Calculated properties

HSE06-D3(BJ)//r²SCAN+rVV10 run on otherwise H-covered Si(001)-2×1, reaction SbH3(g) → SbH2* + H* (dissociative adsorption) at the two atoms of one dimer (bare Si and bare Si), 2.36 nm² cell (remark: r2SCAN+rVV10 missed its lab check on barriers) finished: activation barrier (from the adsorbed state) = 0.46 eV, transition-state energy (relative to the separated reactants) = -0.54 eV, reverse barrier = 2.37 eV
scalar-relativistic r²SCAN run on an isolated pair of neutral Fe and Rh atoms, lowest electronic state found, head-on collision, by centre-of-mass energy (remark: not checked against measurements) finished: distance of closest approach (at 1 eV) = 1.640 Å, distance of closest approach (at 3 eV) = 1.571 Å, distance of closest approach (at 10 eV) = 1.427 Å, distance of closest approach (at 30 eV) = 1.238 Å, distance of closest approach (at 100 eV) = 1.012 Å, distance of closest approach (at 300 eV) = 0.804 Å